oxidative attack of ClO⁻ on the Ge–H bond of the germanium model cluster GeH(GeH<sub>3</sub>)<sub>2</sub>-H in water, concerted oxidation with 3 additional explicit waters, etchant concentration 1 mol L⁻¹; LC-ωPBE-D3(BJ)/SMD//B3LYP-D4 (remark: this method missed its lab check); ΔG of the reactant complex vs. separated reactants (25 °C): 30.7 kJ/mol; Gibbs energy of the transition state relative to the separated reactants (Ge-O forms, H-O forms, Ge-H breaks and O-Cl breaks, 25 °C): 152.3 kJ/mol; G(product complex) − G(separated reactants) at 25 °C: -312.0 kJ/mol
the aqueous cleavage of the Si-O bond of SiF3-OSi(CH3)3 (a cluster model of a silylated oxide or low-k film) by water (helped by H3PO4), 3 further explicit waters, etchant at 1 mol/L, associative path; ωB97M-V/SMD//B3LYP-D4 (remark: this method missed its lab check); ΔG of the reactant complex vs. separated reactants (25 °C): 30.1 kJ/mol; relative Gibbs energy of TS1 (Si-O formation, 25 °C, separated reactants taken as zero): 47.2 kJ/mol; Gibbs free energy of the first intermediate (adduct) relative to the separated reactants at 25 °C: 25.7 kJ/mol; ΔG(IM2) relative to isolated reactants (adduct, T = 25 °C): 24.9 kJ/mol; free energy of the third activated complex (H transfer) relative to the sum of the individual reactant free energies at 25 °C: 47.2 kJ/mol; G<sub>rel</sub> of the 3rd intermediate (adduct, T = 25 °C, zero at isolated reactants): 43.0 kJ/mol
SiGe cluster model GeH(SiH<sub>3</sub>)<sub>2</sub>-H undergoing Ge-H oxidation by aqueous HO<sub>2</sub>⁻, 3 further explicit waters, etchant at 1 mol/L; ωB97M-V/C-PCM//B3LYP-D4 (remark: this method missed its lab check); ΔG of the reactant complex vs. separated reactants (25 °C): 28.6 kJ/mol; G(product complex) − G(separated reactants) at 25 °C: -328.0 kJ/mol
the aqueous oxidation of the Si-Ge bond of SiH2(GeH3)-GeH3 (a cluster model of SiGe) by ClO⁻, 3 further explicit waters, etchant at 1 mol/L, multistep oxidation; r2SCAN-D4/SMD//B3LYP-D4 (remark: this method missed its lab check); ΔG of the reactant complex vs. separated reactants (25 °C): 31.0 kJ/mol; relative Gibbs energy of TS1 (Si-O formation, 25 °C, separated reactants taken as zero): 45.8 kJ/mol; Gibbs free energy of the intermediate (adduct) relative to the separated reactants at 25 °C: 33.5 kJ/mol; Gibbs energy of the second transition state relative to the separated reactants (Ge-O forms, Si-Ge breaks and O-Cl breaks, 25 °C): 27.3 kJ/mol; G(product complex) − G(separated reactants) at 25 °C: -362.4 kJ/mol
the aqueous cleavage of the Si-O bond of Si(OH)3-OHf(OH)3 (a cluster model of a silicate of Hf) by acid hydrolysis with H3O⁺, 3 further explicit waters, etchant at 1 mol/L, associative path; PBE0-D3(BJ)/SMD//B3LYP-D4 (remark: this method missed its lab check; includes the metal's uptake of water; the metal may hold too few waters; forms with a further bridge, which can be much lower, were left out); ΔG of the reactant complex vs. separated reactants (25 °C): -46.0 kJ/mol; relative Gibbs energy of TS1 (Si-O formation, 25 °C, separated reactants taken as zero): 30.1 kJ/mol; Gibbs free energy of the first intermediate (adduct) relative to the separated reactants at 25 °C: 20.5 kJ/mol; Gibbs free energy of the second transition state (H transfer) relative to the separated reactants at 25 °C: 18.5 kJ/mol; ΔG(IM2) relative to isolated reactants (adduct, T = 25 °C): 9.2 kJ/mol; ΔG‡ for Si-O bond cleavage via TS3 measured from the separated reactants at 25 °C: 24.4 kJ/mol
the aqueous cleavage of the In-O bond of In(OH)2(H2O)-OGa(OH)2(H2O) (a cluster model of an oxide of In, Ga, Zn or Sn, such as IGZO or ITO) by H2O2 (keeping its O-O bond), 3 further explicit waters, etchant at 1 mol/L, a path on which the metal first binds the new group; ωB97M-V/SMD//B3LYP-D4 (remark: this method missed its lab check; includes the metal's uptake of water; the metal may hold too few waters; forms with a further bridge, which can be much lower, were left out); ΔG of the reactant complex vs. separated reactants (25 °C): -36.6 kJ/mol; relative Gibbs energy of TS1 (In-O formation, 25 °C, separated reactants taken as zero): -24.9 kJ/mol; G(first intermediate) − G(separated reactants) at 25 °C (intermediate with the bond intact and a new non-water group on the metal): -38.9 kJ/mol; free energy at 25 °C of the second activated complex (2 hydrogen transfers) relative to the sum of the individual reactant free energies: -21.1 kJ/mol; ΔG(IM2) relative to isolated reactants (bond unbroken, new metal-bound group other than H₂O, T = 25 °C): -42.9 kJ/mol; ΔG‡ for In-O bond cleavage via TS3 measured from the separated reactants at 25 °C: 0.5 kJ/mol
Zr–O bond cleavage in Zr(OH)<sub>3</sub>-OZr(OH)<sub>3</sub> (a cluster model of ZrO<sub>2</sub>) by aqueous NH<sub>2</sub>OH attacking through its O atom, direct mechanism with no adduct intermediate, 3 additional explicit waters, etchant concentration 1 mol/L; LC-ωPBE-D3(BJ)/SMD//B3LYP-D4 (remark: this method missed its lab check; includes the metal's uptake of water; the metal may hold too few waters; forms with a further bridge, which can be much lower, were left out); ΔG of the reactant complex vs. separated reactants (25 °C): -79.6 kJ/mol; Gibbs energy of the transition state relative to the separated reactants (Zr-O forms and Zr-O breaks, 25 °C): -29.4 kJ/mol; G(product complex) − G(separated reactants) at 25 °C: -44.6 kJ/mol
F⁻-induced scission of the Si-Br bond of the halogen-etched Si model cluster Si(SiH<sub>3</sub>)<sub>3</sub>-Br in water, 3 extra explicit H2O, [etchant] = 1 M, associative pathway; PBE0-D3(BJ)/SMD//B3LYP-D4 (remark: this method missed its lab check); ΔG of the reactant complex vs. separated reactants (25 °C): 54.2 kJ/mol; Gibbs free energy of the intermediate (adduct) relative to the separated reactants at 25 °C: -23.7 kJ/mol; G(product complex) − G(separated reactants) at 25 °C: -30.8 kJ/mol
Si-Si bond oxidation by H<sub>2</sub>O<sub>2</sub> in water (silicon cluster model SiH<sub>2</sub>(OH)-SiH<sub>2</sub>SiH<sub>3</sub>), 1 M etchant, +3 explicit H2O, multi-step oxidation; r2SCAN-D4/SMD//B3LYP-D4 (remark: this method missed its lab check); ΔG of the reactant complex vs. separated reactants (25 °C): 17.1 kJ/mol; relative Gibbs energy of TS1 (Si-O bond forming and H transfer, 25 °C, separated reactants taken as zero): 59.8 kJ/mol; Gibbs free energy of the intermediate (adduct) relative to the separated reactants at 25 °C: 58.2 kJ/mol; ΔG‡ of TS2 for Si–O formation with Si–Si cleavage, O–O cleavage and H transfer at 25 °C, measured from the separated reactants: 56.4 kJ/mol; G(product complex) − G(separated reactants) at 25 °C: -495.7 kJ/mol
the aqueous cleavage of the Si-O bond of SiF3-OSiH3 (a cluster model of SiO2) by water (helped by H3PO4), 3 further explicit waters, etchant at 1 mol/L, associative path; LC-ωPBE-D3(BJ)/SMD//B3LYP-D4 (remark: this method missed its lab check); ΔG of the reactant complex vs. separated reactants (25 °C): 19.9 kJ/mol; relative Gibbs energy of TS1 (Si-O formation, 25 °C, separated reactants taken as zero): 41.3 kJ/mol; Gibbs free energy of the first intermediate (adduct) relative to the separated reactants at 25 °C: 13.0 kJ/mol; ΔG(IM2) relative to isolated reactants (adduct, T = 25 °C): 23.5 kJ/mol; G<sub>rel</sub> of the 3rd intermediate (adduct, T = 25 °C, zero at isolated reactants): 24.7 kJ/mol; ΔG(TS4) vs. separated reactants (Si–O cleavage, 25 °C): 50.2 kJ/mol
NH<sub>4</sub>⁺-assisted cleavage by F⁻ of the Si–O bond in a Si(OH)F<sub>2</sub>-OSiH<sub>3</sub> cluster representing SiO<sub>2</sub> in water, 3 additional explicit water molecules, 1 M preassociated etchant, associative pathway; r2SCAN-D4/SMD//B3LYP-D4 (remark: this method missed its lab check); ΔG of the reactant complex vs. separated reactants (25 °C): 3.5 kJ/mol; relative Gibbs energy of TS1 (Si-F formation, 25 °C, separated reactants taken as zero): 11.0 kJ/mol; Gibbs free energy of the first intermediate (adduct) relative to the separated reactants at 25 °C: -14.3 kJ/mol; Gibbs free energy of TS2 (Si–O bond formation) relative to the separated reactants at 25 °C: 16.9 kJ/mol; ΔG(IM2) relative to isolated reactants (adduct, T = 25 °C): 7.0 kJ/mol; Gibbs free energy of TS3 (3 H transfers) relative to the separated reactants at 25 °C: 31.0 kJ/mol
the aqueous cleavage of the Si-O bond of SiF3-OGe(OH)3 (a cluster model of SiGe's oxide) by HF with H3O⁺, 3 further explicit waters, etchant at 1 mol/L, its parts already together, associative path; ωB97M-V/C-PCM//B3LYP-D4 (remark: this method missed its lab check); ΔG of the reactant complex vs. separated reactants (25 °C): 28.8 kJ/mol; relative Gibbs energy of TS1 (Si-F bond forming and H transfer, 25 °C, separated reactants taken as zero): 49.9 kJ/mol; Gibbs free energy of the first intermediate (adduct) relative to the separated reactants at 25 °C: 37.6 kJ/mol; Gibbs free energy of TS2 (Si–O bond formation) relative to the separated reactants at 25 °C: 57.6 kJ/mol; ΔG(IM2) relative to isolated reactants (adduct, T = 25 °C): 59.6 kJ/mol; G<sub>rel</sub> of the 3rd intermediate (adduct, T = 25 °C, zero at isolated reactants): 40.1 kJ/mol
the aqueous cleavage of the Ge-H bond of GeH2(SiH3)-H (a cluster model of SiGe) by OH⁻, 3 further explicit waters, etchant at 1 mol/L, direct path with no adduct; ωB97M-V/C-PCM//B3LYP-D4 (remark: this method missed its lab check); ΔG of the reactant complex vs. separated reactants (25 °C): 38.3 kJ/mol; ΔG(INT) relative to isolated reactants (bond cleaved, new group on central atom, T = 25 °C): 118.0 kJ/mol; Gibbs free energy of the second transition state (H transfer) relative to the separated reactants at 25 °C: 116.1 kJ/mol; G(product complex) − G(separated reactants) at 25 °C: 20.6 kJ/mol
wet-etch reaction in which aqueous OH⁻ breaks the Ge-Ge bond of germanium modeled as a Ge(GeH<sub>3</sub>)(OH)<sub>2</sub>-GeH<sub>3</sub> cluster, 3 extra explicit H2O, [etchant] = 1 M, associative pathway; LC-ωPBE-D3(BJ)/SMD//B3LYP-D4 (remark: this method missed its lab check); ΔG of the reactant complex vs. separated reactants (25 °C): 17.9 kJ/mol; relative Gibbs energy of TS1 (Ge-O bond forming and H transfer, 25 °C, separated reactants taken as zero): 44.9 kJ/mol; Gibbs free energy of the first intermediate (adduct) relative to the separated reactants at 25 °C: 38.1 kJ/mol; free energy of the second transition state (Ge–Ge bond breaking) with respect to the isolated reactants at 25 °C: 79.1 kJ/mol; G<sub>rel</sub> of intermediate 2 after bond scission and attachment of a new group to the center (25 °C, reference: separated reactants): 67.1 kJ/mol; free energy of the third activated complex (H transfer) relative to the sum of the individual reactant free energies at 25 °C: 87.2 kJ/mol
Si–N bond cleavage by F⁻ in the silicon nitride cluster model Si(OH)F<sub>2</sub>-NHSiH<sub>3</sub> in aqueous solution, 3 extra explicit H2O, [etchant] = 1 M, associative pathway; r2SCAN-D4/SMD//B3LYP-D4 (remark: this method missed its lab check); ΔG of the reactant complex vs. separated reactants (25 °C): 4.9 kJ/mol; free energy of TS1 with respect to the isolated reactants at 25 °C (Si–O formation with 2 H transfers): 28.4 kJ/mol; Gibbs free energy of the first intermediate (adduct) relative to the separated reactants at 25 °C: 13.1 kJ/mol; free energy at 25 °C of the second activated complex (2 hydrogen transfers) relative to the sum of the individual reactant free energies: 21.0 kJ/mol; ΔG(IM2) relative to isolated reactants (adduct, T = 25 °C): -3.6 kJ/mol; G<sub>rel</sub> of the 3rd TS (Si-F bond-forming step, T = 25 °C, zero at separated reactants): 36.7 kJ/mol
breaking of the Ge-Si bond in a cluster model of SiGe, Ge(OH)<sub>2</sub>F-SiH<sub>3</sub>, on reaction with OH⁻ in the aqueous phase, 3 extra explicit H2O, [etchant] = 1 M, associative pathway; r2SCAN-D4/SMD//B3LYP-D4 (remark: this method missed its lab check); ΔG of the reactant complex vs. separated reactants (25 °C): -7.6 kJ/mol; relative Gibbs energy of TS1 (Ge-O bond forming and H transfer, 25 °C, separated reactants taken as zero): 6.5 kJ/mol; Gibbs free energy of the intermediate (adduct) relative to the separated reactants at 25 °C: -29.1 kJ/mol; ΔG(TS2, Ge–Si cleavage + H transfer) vs. separated reactants at 25 °C: 87.1 kJ/mol; G(product complex) − G(separated reactants) at 25 °C: -57.2 kJ/mol
aqueous-phase hydrolysis of the Si-Ge linkage by water in the SiH<sub>2</sub>(OH)-Ge(SiH<sub>3</sub>)<sub>3</sub> cluster representing SiGe, associative route in pure H₂O, 3 explicit waters in addition to the reactants; LC-ωPBE-D3(BJ)/SMD//B3LYP-D4 (remark: this method missed its lab check); ΔG of the reactant complex vs. separated reactants (25 °C): 14.1 kJ/mol; Gibbs free energy of the first intermediate (adduct) relative to the separated reactants at 25 °C: 52.3 kJ/mol; ΔG(TS2, Si–Ge cleavage + H transfer) vs. separated reactants at 25 °C: 74.2 kJ/mol; G<sub>rel</sub> of intermediate 2 after bond scission and attachment of a new group to the center (25 °C, reference: separated reactants): 52.6 kJ/mol; free energy of the third activated complex (H transfer) relative to the sum of the individual reactant free energies at 25 °C: 54.5 kJ/mol; G(product complex) − G(separated reactants) at 25 °C: -51.5 kJ/mol
the aqueous oxidation of the Ge-H bond of GeF3-H by peracetic acid, 3 further explicit waters, etchant at 1 mol/L, multistep oxidation; ωB97M-V/C-PCM//B3LYP-D4 (remark: this method missed its lab check); ΔG of the reactant complex vs. separated reactants (25 °C): 53.6 kJ/mol; Gibbs free energy of the first intermediate (adduct) relative to the separated reactants at 25 °C: 10.6 kJ/mol; Gibbs free energy of TS2 (Ge–O bond formation) relative to the separated reactants at 25 °C: 29.1 kJ/mol; ΔG(IM2) relative to isolated reactants (adduct, T = 25 °C): 19.8 kJ/mol; G(product complex) − G(separated reactants) at 25 °C: -387.2 kJ/mol
SiH<sub>3</sub>–NHSiH<sub>3</sub> + HF reaction in water (Si–N cleavage, cluster model of H-rich nitride or polysilazane), 3 extra explicit H2O, [etchant] = 1 M, associative pathway; r2SCAN-D4/SMD//B3LYP-D4 (remark: this method missed its lab check); ΔG of the reactant complex vs. separated reactants (25 °C): 27.2 kJ/mol; relative Gibbs energy of TS1 (Si-F formation, 25 °C, separated reactants taken as zero): 57.5 kJ/mol; Gibbs free energy of the intermediate (adduct) relative to the separated reactants at 25 °C: -15.2 kJ/mol; Gibbs energy of the Si–N cleavage transition state (TS2) at 25 °C measured from the reactants at infinite separation: -0.8 kJ/mol; G(product complex) − G(separated reactants) at 25 °C: -13.6 kJ/mol
aqueous cleavage of the Ga-O bond of [Ga(OH)3-OSi(OH)3]⁻ (a cluster model of a silicate of Ga) by acid hydrolysis with H3O⁺, hydrolysis in 1 M etchant with 3 extra explicit solvent waters; PBE0-D3(BJ)/SMD//B3LYP-D4 (remark: this method missed its lab check; includes the metal's uptake of water; the metal may hold too few waters; forms with a further bridge, which can be much lower, were left out); ΔG of the reactant complex vs. separated reactants (25 °C): -31.6 kJ/mol; ΔG<sub>TS</sub> relative to the free reactants for Ga–O bond scission at 25 °C: 4.7 kJ/mol; G(product complex) − G(separated reactants) at 25 °C: -15.2 kJ/mol
aqueous cleavage of the Si-O bond of Si(OPO(OH)2)(OSiH3)2-OSiH3 (a cluster model of SiO2) by H3PO4, 3 extra explicit H2O, [etchant] = 1 M, associative pathway; ωB97M-V/SMD//B3LYP-D4 (remark: this method missed its lab check); ΔG of the reactant complex vs. separated reactants (25 °C): -4.1 kJ/mol; Gibbs free energy of the first intermediate (adduct) relative to the separated reactants at 25 °C: 23.9 kJ/mol; ΔG(IM2) relative to isolated reactants (adduct, T = 25 °C): 35.4 kJ/mol; G<sub>rel</sub> of the 3rd intermediate (adduct, T = 25 °C, zero at isolated reactants): 27.1 kJ/mol; ΔG‡ for Si-O bond cleavage via TS3 measured from the separated reactants at 25 °C: 36.6 kJ/mol; G(product complex) − G(separated reactants) at 25 °C: 3.7 kJ/mol
Si–Ge bond oxidation in SiH<sub>2</sub>F-GeH<sub>3</sub> (SiGe cluster model) by aqueous H<sub>2</sub>O<sub>2</sub>, 1 M etchant, +3 explicit H2O, multi-step oxidation; PBE0-D3(BJ)/SMD//B3LYP-D4 (remark: this method missed its lab check); ΔG of the reactant complex vs. separated reactants (25 °C): 22.9 kJ/mol; free energy of TS1 with respect to the isolated reactants at 25 °C (Si–O formation with 2 H transfers): 42.0 kJ/mol; Gibbs free energy of the intermediate (adduct) relative to the separated reactants at 25 °C: 41.6 kJ/mol; Gibbs energy of the second transition state relative to the separated reactants (Ge-O forms, Si-Ge breaks, O-O breaks and 2 H transfers, 25 °C): 67.2 kJ/mol; G(product complex) − G(separated reactants) at 25 °C: -420.3 kJ/mol
acidic Si–O hydrolysis (cluster: Si(OSiH<sub>3</sub>)F<sub>2</sub>-OSiH<sub>3</sub>, model for: SiO<sub>2</sub>, etchant: aq. H<sub>3</sub>O⁺), 3 extra explicit H2O, [etchant] = 1 M, associative pathway; DLPNO-CCSD(T)/CBS//B3LYP-D4 plus ωB97M-V/SMD solvation (remark: this method missed its lab check; probably too high, as the hydronium must stay beside the bond); ΔG of the reactant complex vs. separated reactants (25 °C): 44.7 kJ/mol; relative Gibbs energy of TS1 (Si-O formation, 25 °C, separated reactants taken as zero): 82.2 kJ/mol; Gibbs free energy of the first intermediate (adduct) relative to the separated reactants at 25 °C: 77.8 kJ/mol; Gibbs free energy of the second transition state (H transfer) relative to the separated reactants at 25 °C: 89.4 kJ/mol; ΔG(IM2) relative to isolated reactants (adduct, T = 25 °C): 86.7 kJ/mol; G<sub>rel</sub> of the 3rd intermediate (adduct, T = 25 °C, zero at isolated reactants): 86.6 kJ/mol
breaking of the Si-O bond in a cluster model of SiO<sub>2</sub>, Si(OH)F<sub>2</sub>-OSiH<sub>3</sub>, on reaction with HF<sub>2</sub>⁻ in the aqueous phase, 4 extra explicit H2O, [etchant] = 1 M, associative pathway; PBE0-D3(BJ)/SMD//B3LYP-D4 (remark: this method missed its lab check); ΔG of the reactant complex vs. separated reactants (25 °C): 13.0 kJ/mol; free energy of TS1 with respect to the isolated reactants at 25 °C (Si–F formation with 2 H transfers): 26.9 kJ/mol; Gibbs free energy of the first intermediate (adduct) relative to the separated reactants at 25 °C: -4.5 kJ/mol; Gibbs free energy of TS2 (Si–F bond formation with H transfer) relative to the separated reactants at 25 °C: 29.7 kJ/mol; ΔG(IM2) relative to isolated reactants (adduct, T = 25 °C): 13.5 kJ/mol; G<sub>rel</sub> of the 3rd intermediate (adduct, T = 25 °C, zero at isolated reactants): 7.0 kJ/mol